Calculated properties

We ran HSE06-D3(BJ)//r2SCAN+rVV10 on the etch step (*O)3Si(CF3) + HF(g) + H2O(g) → (*O)2SiF(CF3) + *OH + H2O(g) (HF breaking the Si-O back bond, with H2O as the proton's relay) on α-cristobalite SiO2(101) with 4.9 single silanols per nm² (1.63 nm² cell) (remark: r2SCAN+rVV10 missed its lab check on barriers; a lower path may exist; the product is barely a minimum; the saddle may be that of another motion) and found that its reverse barrier from the adsorbed products is 0.02 eV.
We ran RPBE on rescaled r2SCAN geometries on a free-standing 0.47 nm thick (10-10) film of Ru (space group P63/mmc) (4 atomic layers, both faces Ru-terminated and cut 0.78 Å above the next layer, 300 K, current along [0001]) (remark: not checked against measurements) and found that its ballistic electrical conductance per unit transverse length is 11.5 G₀/nm, its Sharvin conductance per unit cross section GSh/A is 1.89 ×10¹⁵ S/m², its ballistic conductance per area normalized to the bulk value is 1.14 and its bulk-normalized conductivity (CRTA, same τ as bulk) is 0.740.
We ran r2SCAN+rVV10 on a wurtzite AlN(0001) thin film sandwiched between VN(110) electrodes under short-circuit conditions (8 cation planes thick, rock-salt VN strained to fit the film, abrupt single-domain model, at the interface that the polarization points toward) (remark: not checked against measurements; the electrode is strained by up to 7.3%; an electrode reconstructed) and found that its distance along the interface normal from the film's last cations to the 1st electrode layer is 2.25 Å, its out-of-plane buckling of the electrode's atomic layer adjacent to the film is 0.52 Å, its area-normalized Bader charge of the adjacent half-electrode is -5.27 e/nm², its average Bader charge of the film's outermost N atoms is -2.40 e and its height of the film's outermost N atom relative to its last cation plane is -0.51 Å.
We ran r²SCAN on missing O atom near the interface of a SiO₂ film on Si(111) (5.6 Å deep in amorphous SiO₂ measured from interface 2, site bonded to 2 Si atoms, Fermi level at the VBM of Si, O₂ molecules as reservoir) (remark: one site in one model; not checked against measurements) and found that its formation energy of the +2 charge state is 8.54 eV, its formation energy of the +1 charge state is 8.02 eV and its formation energy of the 0 charge state is 5.38 eV.